Calculated properties

Task: estimate the PET-OMat-S (machine-learned potential) result for MgLa₂O₄ (110) (Cmce, no. 64) (7.5 Å thick film).
Answer: surface energy 1.10 J/m2

Task: estimate the hybrid DFT (HSE06) result for LaYBiTe (112̄0) (R3m, no. 160) (6.7 Å thick film) (remark: doubtful: it includes the strain energy of another functional's geometry).
Answer: surface energy 0.85 J/m2

Task: estimate the hybrid DFT (HSE06) result for Sr₃InAlSi₂ (100) (Imm2, no. 44) (8.5 Å thick film) (remark: doubtful: it includes the strain energy of another functional's geometry).
Answer: surface energy 0.89 J/m2

Task: estimate the rev-vdW-DF2 result for the (110) surface of La2ZnIn (P4/mmm) (8.0 Å film) (remark: doubtful: it includes the strain energy of another functional's geometry).
Answer: surface energy 0.92 J/m2

Task: estimate the HISS+SOC result for CaIr₂Sn₂ (110) (P4/nmm, no. 129) (6.5 Å thick film) (remark: doubtful: it includes the strain energy of another functional's geometry).
Answer: surface energy 1.25 J/m2

Task: estimate the r2SCAN+rVV10 result for Co₃CuAl₄ (110) (P2/m, no. 10) (4.6 Å thick film).
Answer: surface energy 1.93 J/m2

Q: What does DFT-PBEsol give for Nb₂RuAl₃ (101̄0) (P6₃/mmc, no. 194) (13.4 Å thick film)?
A: The surface energy is 1.97 J/m2.

Q: What does MACE-MPA-0 (machine-learned potential) give for Cs₂PbBrI₃ (100) (Immm, no. 71) (8.8 Å thick film)?
A: The surface energy is 0.14 J/m2.

Q: What does DFT-PBEsol give for the (100) surface of CaAl2Se4 (I422) (7.4 Å film)?
A: The surface energy is 0.18 J/m2.

Task: estimate the TM result for the (11-20) surface of InGaTe (P3m1) (4.2 Å film) (remark: doubtful: it includes the strain energy of another functional's geometry).
Answer: surface energy 0.41 J/m2

Task: estimate the DFT (LDA) result for MgY₄Te₅ (100) (I4/m, no. 87) (9.6 Å thick film) (remark: doubtful: it includes the strain energy of another functional's geometry).
Answer: surface energy 0.72 J/m2

Task: estimate the DFT-PBEsol result for UCu₂Ge₂ (100) (I4/mmm, no. 139) (6.0 Å thick film).
Answer: surface energy 1.81 J/m2